Simulation summary

| Crystal | Space group | Case | Theory | Remark | Magnetic moment per atom [μB/atom] | expt. |
|---|---|---|---|---|---|---|
| Co6 Mn1 Ti1 | P4/mmm, no. 123 | +1.5% biaxial strain in the (001) plane, other dimensions held | DFT (r2SCAN) | doubtful | 1.48 | - |
| C1 Cr1 Fe2 Sc1 | P4/mmm, no. 123 | - | HSE03 | - | 1.23 | - |
| CrTeBr | R3m | - | rVV10 | - | 1.00 | - |
| Au1 Ni5 Pt4 | P4/mmm, no. 123 | spins ferromagnetic | hybrid DFT (HSE06) | - | 0.70 | - |
| Cl1 O1 V1 | - | atomically thin sheet, +4.8% biaxial strain in its plane | DFT (r2SCAN) | - | 0.67 | - |
| Mn2 Ni4 Pd1 Pt1 | Pmmm, no. 47 | - | DFT (PBEsol) | - | 1.17 | - |
| Co2 Si2 U1 | P4/nmm, no. 129 | - | DFT (r2SCAN) | doubtful: the cell isn't fully relaxed | 0.33 | - |
| Ba1 Ni1 O3 | Pm-3m, no. 221 | - | HSE12s | - | 0.00 | - |
| FeB-type MnB | - | spins parallel | DFT (PBEsol) | - | 0.86 | MnB (Pnma): saturation moment per atom = 0.96 μB |
| Cr1 Ir1 Lu2 O8 | Cmmm, no. 65 | - | DFT (PBEsol) | - | 0.23 | - |
| Al1 Co1 Ir1 Mn1 | F-43m, no. 216 | - | DFT (r2SCAN) | - | 1.04 | - |
| H8Fe3P2O12 | P21/c | - | r2SCAN+rVV10 | - | 0.48 | - |
| Ba2CoSeO6 | Fm-3m | - | PBEsol+SOC | - | 0.30 | - |
| Fe1 Mn1 Pt1 Ti1 | Pmmm, no. 47 | +1.2% uniaxial strain along [001] | MVS | doubtful | 1.22 | - |
| Fe6 Ga1 Ge1 | P4/mmm, no. 123 | - | TM | - | 1.69 | - |
| TiPdHg2 | P4/mmm | - | DFT (PBEsol) | not the ground state | 0.37 | - |